## HfO4Zr (Pc), C_O, at an O site coordinated by 2 Hf and 2 Zr (mean distance 2.19 Å), magnetic moment 0 μB in charge state +4 and 1 μB in charge state +3, metastable configuration in charge state +4
HISS + one-dimensional multiphonon theory with HSE06 coupling results
remark: it has rearranged away from the named sites; from an extrapolated curve; other routes probably dominate; such values missed their lab check badly, and real capture can be far faster
direct multiphonon capture cross-section at 300 K (electron capture at charge +4): 3.7e-20 cm²

## single silver adatom on the clean (100) surface of silicon with a p(2×2) buckled-dimer reconstruction
rev-vdW-DF2 results
remark: the same calculation in r2SCAN+rVV10 missed its lab check on barriers
hopping diffusion barrier in the easiest direction: 0.403 eV
hopping diffusion barrier in the second easiest direction: 0.631 eV

## Si dangling bond with two Si and one O back bonds near the Si(001)/HfSiO4 interface, 0.7 Å into the Si from interface 1, the upper (001) face of Si against HfSiO4, total charge 0, reaction: Si-H + HF → Si-F + H2
RPBE results
remark: one path at one site in one model; not checked against measurements
forward barrier: 0.40 eV
reverse barrier: 1.45 eV
reaction energy (final less initial state): -1.05 eV

## single Al impurity in phosphosilicate glass at 1 P : 8 Si, +2 charge state, Fermi level at the middle of the gap, averaged over supercells using the most stable site in each
PBEsol on r²SCAN geometries results
remark: not checked against measurements; the glass is a bond-switching model
solution energy (against bulk Al): 1.36 eV

## first transition state in the aqueous oxidation of the Si-Si bond of SiHF2-SiH3 (a cluster model of silicon) by H2O2 with NH3, 3 further explicit waters, etchant at 1 mol/L, its parts already together, multistep oxidation; at this point: Si-O forms and H transfer
ωB97M-V/SMD//B3LYP-D4 results
Si-Si Wiberg bond order (bond to the leaving group): 0.95
intrinsic atomic orbital charge on the central Si: 1.31 e
intrinsic atomic orbital charge on the leaving Si: 0.35 e
Si-O Wiberg bond order (forming bond): 0.10

## hydroxylated hexagonal La2O3(0001) surface at a coverage of 10.0 OH nm⁻², C atom (in C4H10AlO; bonded to 3 H and C; one of 2 alike) of the adsorbed product of the step O-H* + AlMe2(OiPr) → O-AlMe(OiPr)* + CH4, adsorption density 0.83 nm⁻²
r²SCAN ΔSCF on r²SCAN+rVV10 geometries results
remark: its lab check passed, but had no case like this; one of several forms of this termination; the surface is metastable, as it has a lower form; the product may have lower forms; a little less sure, as it converged slowly
core-level C 1s binding energy (from the vacuum level of the adsorbate-free surface, calibrated to one measured line): 288.98 eV

## polar orthorhombic (Pca21) HfO2 with La on 6.25% of the cation sites and Nb on 6.25% of the cation sites, (001) film at 0% biaxial strain, one quasi-random Hf28La2Nb2O64 cell, uniform polarization reversal with the polar and spacer layers swapping roles
r²SCAN+rVV10 results
remark: this method missed its lab check; real films switch at far lower fields
intrinsic coercive field from the path's steepest slope (forward): 12.7 MV/cm
intrinsic coercive field from the path's steepest slope (backward): 27.5 MV/cm

## gas-phase protolysis Sc(Me-amd)Cp2 + HCl → ScCp2Cl + HMe-amd, HMe-amd: N,N'-dimethylacetamidine, Me-amd: N,N'-dimethylacetamidinate
r²SCAN-D4//ωB97X-D3(BJ) results
remark: the same calculation in ωB97M-V missed its lab check on activation energies
transition-state enthalpy at 298 K (relative to the separated reactants, singlet path, step 1 of 2): -48.3 kJ/mol

## cleavage of the Si-N bond of SiF3-N(SiH3)2, a cluster model of Si3N4, by ethanoic acid in aqueous solution, 3 added explicit waters, c(etchant) = 1 mol/L, along the associative path
LC-ωPBE-D3(BJ)/SMD//B3LYP-D4 results
remark: this method missed its lab check; in ωB97M-V/SMD it lies below a neighboring minimum, so is no barrier from that side
Gibbs energy of the second transition state relative to the separated reactants (H transfer, 25 °C): 6.8 kJ/mol

## the product complex of the gas-phase silylation Sc(acac)3 + SiH4 → Sc(SiH3)(acac)2 + Hacac, singlet; Hacac: acetylacetone (enol), acac: acetylacetonate
r²SCAN-D4//ωB97X-D3(BJ) results
remark: not checked against measurements
enthalpy at 298 K relative to the separated reactants: 174.6 kJ/mol

## theta-Al2O3, Hf_Al-Si_Al associate, charge -2, Cs symmetry, atom: the defect's Si, with 4 O as neighbours
HSE06 at r²SCAN's lattice results
single-atom (Einstein) wavenumber (stiffest axis, with all other atoms held): 530 cm-1

## outward diffusion of F at the Si-terminated ZrSi2(021) surface, axes c < a < b, the most weakly bound atom of an adsorbed layer of 4.9 F atoms/nm² (3 per cell), with the others left on the surface, from its most stable site 2.58 to 5.16 Å deep to that up to 2.58 Å deep
RPBE + harmonic transition-state theory on rescaled rev-vdW-DF2 geometries and vibrations results
remark: not checked against measurements; the saddle leads to a state with another adatom moved
log10 of the rate constant in s⁻¹ (200 °C): 9.1
log10 of the rate constant in s⁻¹ (300 °C): 9.8
log10 of the rate constant in s⁻¹ (400 °C): 10.2